* (001)-oriented B31 nickel monosilicide surface, d_slab = 8.4 Å: PET-OMat-S (machine-learned potential) surface energy σ 1.81 J/m2